First-principles data

1. LaAu2Ge2 (space group I4/mmm): r2SCAN meta-GGA cohesive energy 4.34 eV per atom